First-principles data

Within r²SCAN + T-matrix, a substitutional scandium impurity in C (Fd-3m, cubic) (defect charge of -1) (remark: not checked against measurements) is found to have a resonance frequency for phonon scattering of 4.9 THz. The reaction O-[C2H6ClSi]* + Ru(EtCp)2 → O-Ru(EtCp)* + [C2H6ClSi]EtCp (Ru(EtCp)2 = bis(ethylcyclopentadienyl)ruthenium) at a full inhibitor layer of dichlorodimethylsilane (bound by SiMe2Cl2 + H* → SiC2H6Cl* + HCl; 2.8 per nm²), less one molecule per cell, on amorphous SiO2 surface with an OH density of 4.1 nm⁻² (A = 1.45 nm², P = 10 Pa) was studied in transition-state theory on optB88-vdW//r²SCAN+rVV10 (remark: not checked against measurements; from a constrained structure, not a true saddle; one patch of a glass that a learned potential made; the slab has a lower form; with estimated vibrations), where its log10(net TOF / s⁻¹) at 150 °C, without competing reactions equals -32.0, its log10(net TOF / s⁻¹) at 250 °C, without competing reactions equals -25.3 and its log10(net TOF / s⁻¹) at 350 °C, without competing reactions equals -20.7. an intermediate of the gas-phase reaction HfCl4 + SiH3OSiOSiH3 → Hf(SiCl(OSiH3)2)Cl3 (singlet, with both the old and the new bonds; second reactant: a molecular model of a twofold Si, which is a silylene; surface modeled: silica) was studied in r²SCAN-D4//ωB97X-D3(BJ) (remark: not checked against measurements), where its enthalpy relative to the separated reactants at 298 K equals -93.4 kJ mol⁻¹. Within r²SCAN with semicore states, a Ga atom (bonded to 5 O at 1.88 to 2.08 Å) in amorphous In-Ga-Zn-O (In:Ga:Zn = 2:3:1) (quenched sample no. 1, free of defects) (remark: such values missed their lab check; a learned potential made the glass) is found to have a ⁷¹Ga quadrupole coupling C_Q (eQV_zz/h) of 18.2 MHz. Within r²SCAN+rVV10, AlMe3 adsorbed on fluorinated anatase TiO2(001), with 4.7 terminal F per nm² (molecular adsorption, coverage 0.78 nm⁻²) (remark: not checked against measurements; the real surface's reconstruction is left out; counts from the monomer, though the vapour can be largely dimers; at best metastable, as a reacted form is lower in r2SCAN+rVV10) is found to have an Ead (negative values indicate attraction to the surface) of -1.48 eV. P21/c HfO2 with 12.5% of the cations replaced by Gd, charge-balanced by O vacancies at 3.12% site concentration (fully relaxed, single Hf28Gd4O62 SQS) was studied in r²SCAN+rVV10, where its average Bader charge of Gd equals 2.20 e, its average Bader charge of Hf equals 2.71 e and its average Bader charge of O equals -1.37 e. An In atom (neighbours O at 2.09, 2.15, 2.21, 2.30 and 2.49 Å; H at 1.75 Å; nearest metal In at 3.12 Å; 1.75 Å from the defect) at interstitial H (charge -1; as H on metal; nearest metals In at 1.8 Å, In at 2.3 Å, In at 2.5 Å, In at 2.5 Å and In at 3.2 Å) in In2O3 in the amorphous phase was studied in HSE06 on r²SCAN geometries (remark: such values missed their lab check, which had only other elements; a learned potential made the glass; usually not the lowest form at this charge), where its ¹¹⁵In quadrupolar coupling constant C_Q equals -358 MHz and its asymmetry parameter η of the electric field gradient tensor equals 0.33. Substitutional rhodium on the gallium site in InGaZnO4 (P2/m, monoclinic) (Ga and Zn ordered in rows, charge +1, spin 1/2, about Cs symmetry, nucleus: O with 1 Ga at 1.89 Å, 1 Rh at 1.93 Å and 1 Zn at 2.06 Å, 1.93 Å from the atom with the most spin, mean of 2 alike) was studied in DFT-HSE06, where its a_iso(¹⁷O) equals -45.0 MHz, its ¹⁷O dipolar hyperfine coupling T (A∥ = a_iso + 2T) equals -17.2 MHz, its ¹⁷O quadrupole coupling constant equals 7.90 MHz, its ηQ equals 0.40, its integrated spin magnetization in the atom's Voronoi volume equals 0.096 electrons and its spin-up minus spin-down s occupation in the atom's PAW sphere equals 0.005 electrons. the gas-phase dissociation PH2(NEt2)⁺ → PH2⁺ + NEt2 was studied in ωB97M-V//ωB97X-D3(BJ) (remark: not checked against measurements), where its ΔE_diss(0 K) equals 4.82 eV. rs-MgO (16-f.u. supercell, 4 Mg replaced with Be) (P1, one SQS, σij = 0) was studied in DFT-PBEsol (remark: not checked against measurements), where its softest optical mode frequency at Γ (32 atoms per cell, LO-TO splitting not included) equals 168 cm⁻¹ and its frequency of the hardest optical Γ mode in the 32-atom cell with no LO-TO correction equals 946 cm⁻¹. the aqueous cleavage of the Si-N bond of Si(OSi(OH)3)(OH)2-NHSiH3 (a cluster model of nitride with silica on it) by water (3 additional explicit water molecules, pure water, associative mechanism) was studied in ωB97M-V/SMD//B3LYP-D4 (remark: this method missed its lab check; the change with temperature is unreliable; ωB97M-V's Si-N barriers are far below those from measured etch rates), where its ΔG‡ at 80 °C (maximum rise in G from the reactants or any prior minimum) equals 85.3 kJ mol⁻¹, its decadic logarithm of the Eyring–Polanyi rate per bond in s⁻¹ at 80 °C in neat water equals 0.3, its ΔG‡ at 160 °C (maximum rise in G from the reactants or any prior minimum) equals 101.4 kJ mol⁻¹ and its decadic logarithm of the Eyring–Polanyi rate per bond in s⁻¹ at 160 °C in neat water equals 0.7. Within DFT-PBEsol, the band of the Si-C stretch of CH3 bonded to Si (mixed with the rock of CH3 bonded to Ru and Si; one mode per cell) at the reacting site before the step Cl* + SiMe3* → SiMe3Cl (earlier: SiMe3Cl dissociates at its bond to Cl) on pristine Ru(0001) (slab model with a cell area of 1.0 nm²) (remark: such values missed their lab check in r2SCAN+rVV10) is found to have a wave number (harmonic) of 656 cm⁻¹. interstitially incorporated H close to where the HfO2/SiO2 stack meets a strained Si0.75Ge0.25(001) layer pseudomorphic to Si (6.6 Å from interface 4 on the Si0.75Ge0.25 side, bottom Si0.75Ge0.25(001) surface in contact with SiO2, bound to 2 Si in the +1 charge state and 1 Si in the -1 state) was studied in DFT-HSE06 (remark: one site in one model; a metastable level; this method missed its lab check), where its vertical trap level above EV of Si0.75Ge0.25, charge state +1 → 0 equals 0.81 eV, its reorganization energy in the final charge state, q = +1 → 0 equals 0.12 eV, its vertical trap level above EV of Si0.75Ge0.25, charge state 0 → +1 equals 0.58 eV, its reorganization energy in the final charge state, q = 0 → +1 equals 0.11 eV and its configuration coordinate displacement ΔQ for the +1/0 transition equals 1.5 amu^½ Å. Within DD-RSH-CAM, substitutional chromium on the gallium site in CuAu-ordered GaAlAs2 (P-4m2, tetragonal) (alloy with an ordered atomic arrangement) (remark: may be too deep; this method missed its lab check on levels) is found to have a FWHM at 300 K of the luminescence from electron capture by a centre of charge 0 of 0.23 eV. the gas-phase dissociation Te(iPr)⁻ → Te + iPr⁻ was studied in ωB97M-V//ωB97X-D3(BJ) (remark: not checked against measurements), where its ΔE_diss(0 K) equals 4.07 eV. Within PBEsol (partly with r²SCAN force constants) + T-matrix and Boltzmann transport, substitutional chlorine on the arsenic site in InAs (charge state +2, free-carrier scattering neglected) (remark: the same calculation in r2SCAN missed its lab check on dopants that give free carriers; the defect's scattering is probably a little low; the host's gap nearly or wholly closes in this functional) is found to have a lattice contribution to the thermal conductivity at 300 K with 1 × 10¹⁷ defects per cm³ of 20.8 W m-1 K-1, a lattice component of the thermal conductivity at 300 K with 1 × 10¹⁸ defects per cm³ of 20.4 W m-1 K-1, a 300 K lattice thermal conductivity at a defect density of 1E19 cm-3 of 17.6 W m-1 K-1, a κL at 300 K with 1 × 10²⁰ defects/cm³ of 10.4 W m-1 K-1 and a lattice part of the thermal conductivity at 300 K with 1 × 10²¹ defects per cm³ of 4.33 W m-1 K-1. the reaction H2O* → OH* + H* on Si-terminated Mo5Si3(110) was studied in rev-vdW-DF2, where its TS O···H distance (bond cleavage) equals 1.23 angstrom, its imaginary frequency of the transition state (magnitude, rigid slab) equals 1380 cm⁻¹, its Bader charge on the adsorbate in the transition state (net) equals -0.32 e and its ZPE correction to the forward barrier equals -0.16 eV. An O atom (bonded to 4 Al at 1.78 to 1.95 Å; 3.3 Å into the amorphous Al2O3 from the electrode's outer plane) in a stack of W(110)/amorphous Al2O3/W(110) with an excess of 6.2 O atoms nm⁻² was studied in r²SCAN ΔSCF (remark: atoms' shifts narrowly missed their lab check; one small model of the interface; the stack has a lower, rebuilt form; the shift's zero is unsure by a few tenths of an eV), where its oxygen 1s binding energy minus its average over the amorphous Al2O3 region 3 to 5.5 Å away from the metal equals 0.37 eV. The etch step (*Ge)2(*GeH)GeF + HF(g) → (*Ge)2GeF2 + *GeH2 (HF breaking the Ge-Ge dimer bond) on Ge(100)-(2×1), with one H on each dimer atom (1.28 nm² cell) was studied in transition-state theory on HSE06-D3(BJ)//r²SCAN+rVV10 with a ωB97M-V cluster correction (remark: r2SCAN+rVV10 missed its lab check on barriers), where its log10 of the forward rate per vacant site (s⁻¹) from the gas at a reactant partial pressure of 1 Torr and 25 °C equals -15.3, its log10 of the forward rate per vacant site (s⁻¹) from the gas at a reactant partial pressure of 1 Torr and 250 °C equals -7.3, its log10 of the forward rate per vacant site (s⁻¹) from the gas at a reactant partial pressure of 1 Torr and 600 °C equals -2.9, its log10 of the rate constant in s⁻¹ for reaction from the adsorbed state at 25 °C equals -12.5, its log10 of the rate constant in s⁻¹ for reaction from the adsorbed state at 250 °C equals -1.7 and its log10 of the rate constant in s⁻¹ for reaction from the adsorbed state at 600 °C equals 4.1. the silicon adatom on a (101)-oriented, Si-terminated surface of MnP-structure NiSi (most stable of the surface-atom displacements tried in the original surface cell) was studied in r²SCAN + transition-state theory with r²SCAN vibrations (remark: this method missed its lab check on pure metals' adatoms; the barrier is too low for transition-state theory; this form of the face wouldn't be stable in equilibrium), where its log10 of the defect diffusivity along [010] in cm²/s at 300 °C equals -3.4. Within LAK on r²SCAN geometries, a Zn atom (bonded to 5 O; 3.42 Å from the defect) at an O vacancy holding two H (charge 0; as two H on metals; the missing O was bonded to 1 In and 3 Zn; nearest metals Zn at 1.9 Å, Zn at 2.1 Å, Zn at 2.2 Å, In at 2.3 Å and Zn at 3.0 Å) in amorphous In-Zn oxide (In:Zn = 1:3) (remark: such values missed their lab check; a learned potential made the glass) is found to have a zinc-67 quadrupolar coupling C_Q of 20.8 MHz. the gas-phase DEA reaction CF2Cl + e⁻ → CF2⁻ + Cl was studied in B2GP-PLYP-D3(BJ)//ωB97X-D3(BJ) (remark: not checked against measurements), where its Eth (thermochemical, 0 K) equals 1.85 eV. Within CCSD(T)//ωB97X-D3(BJ), electron ionization of gaseous PO(OH)2 with neutral loss of PO(OH) to leave OH⁺ and 2 free electrons (remark: not checked against measurements) is found to have an Eth (thermochemical, 0 K) of 15.26 eV. Within ωB97M(2)//PBE0-D3(BJ), the gas-phase reaction cyclo[C(CH2CH3)(SiI3)CHCHCHCH] → cyclo[C(CH2CH3)(SiI2)CHCHCHCH] + I (remark: not checked against measurements) is found to have a ΔHr(T = 298 K) of 295.7 kJ mol⁻¹. Within r²SCAN+rVV10//rev-vdW-DF2, CH2CHCHC adsorbed on Al3Sc(111) exposing both Al and Sc atoms (remark: the same calculation in rev-vdW-DF2 missed its lab check) is found to have a formation energy w.r.t. CH4(g) + H2(g) of 4.70 eV. A pair made of an oxygen interstitial and substitutional titanium on the hafnium site in monoclinic HfO2 (P21/c, monoclinic) (charge -2, on the O site with 3 Hf at 2.04 to 2.14 Å, atom: Hf with 8 O at 2.05 to 2.37 Å, 1.9 Å from the defect) was studied in HSE06 ΔSCF on r²SCAN geometries (remark: such values missed their lab check, which had only other elements; the frozen core may make Hf's shifts 10 to 20% too large), where its Hf 4f XPS chemical shift relative to the defect-free host equals -0.61 eV. Within rev-vdW-DF2, a heterobilayer with MoS2 on top of polar CuGaP2Se6 (2×2 on 1×1 supercell, polar layer strained to match, on reversing its polarization from pointing away from MoS2 to pointing toward it) (remark: not checked against measurements) is found to have an area-normalised change in total energy of -1.66 meV/Å², a change in electrostatic potential difference (top vacuum minus bottom vacuum) of 0.573 V, a change in ΔEC (EC of MoS2 minus EC of the polar layer) of -0.296 eV and a relative electrostatic potential shift ΔV_avg (MoS2 atomic-site average minus polar-layer atomic-site average) of 0.244 V. the gas-phase dissociative ionization e⁻ + SiEt(OMe)3 → SiEt(OMe)2⁺ + OCH3 + 2 e⁻ was studied in B2GP-PLYP-D3(BJ)//ωB97X-D3(BJ) (remark: not checked against measurements), where its Eth (thermochemical, 0 K) equals 11.01 eV. Within r²SCAN+rVV10, a polar o-phase (Pca21) Hf0.5Zr0.5O2 (110) film with 8 layers of metal ions and vacuum on both sides (polar axis: c, ordering: alternate Hf and Zr planes, adsorbate loading per face: 1 NH3 per 37 Å²) (remark: not checked against measurements) is found to have a surface stress along the 5.06 Å cell edge (tensile positive) of -2.10 N/m, a τ⊥ (surface stress normal to the 5.06 Å cell edge, tension positive) of 0.49 N/m and a shear surface stress along the 5.06 Å cell edge (absolute value) of 0.01 N/m. O on C's site next to a vacancy of Si in 4H-SiC (P63mc) (4H polytype, charge 0, spin 1, on the hexagonal site of C and the quasi-cubic site of Si, about Cs symmetry, nucleus: C with 3 Si at 1.82 to 1.83 Å, 3.3 Å from the atom with the most spin) was studied in DFT-HSE06, where its isotropic HFCC for ¹³C equals 66.2 MHz, its anisotropic ¹³C HFC A_aniso (A∥ = A_iso + 2A_aniso) equals 18.6 MHz, its integrated spin magnetization in the atom's Voronoi volume equals 0.429 electrons, its spin-up minus spin-down s occupation in the atom's PAW sphere equals 0.025 electrons and its atomic p spin population ρp (PAW sphere) equals 0.216 electrons. Within RPBE on rescaled r²SCAN geometries, a free-standing [0001] nanowire (d = 0.62 nm) of TaN (P-6m2, hexagonal) (8-atom Ta4N4 repeat unit) (remark: this method missed its lab check on elements' work functions; partly reconstructed from the ideal cut) is found to have an electron work function of 3.61 eV. A pair made of a nickel interstitial defect and a substitutional boron impurity in Si (C3v-symmetric defect, net charge -1) was studied in HSE06 at r²SCAN's lattice (remark: further local modes may be missing), where its defect bond length d_B-Ni from a single-k-point calculation in the 64-site supercell equals 2.006 angstrom.